Formula	System	Functional	Remark	Activation barrier relative to the adsorbed reactants [eV]	E(TS) − E(separated reactants) [eV]	Reverse barrier from an intermediate [eV]	Effective activation energy E$_{a}$,eff (largest rise from any state to any subsequent state, desorption included) [eV]
α-cristobalite SiO2(101) with 4.9 single silanols per nm²	etch step (*O)2GeF2 + HF(g) + H2O(g) → (*O)GeF3 + *OH + H2O(g) (HF breaking the Ge-O back bond, with H2O as the proton's relay; once the site has reacted with 1 HF; Ge in place of the reacting Si atom), 1.63 nm² cell	rev-vdW-DF2//r²SCAN+rVV10	r2SCAN+rVV10 missed its lab check on barriers; the saddle may be that of another motion	0.91	-0.53	0.50	1.14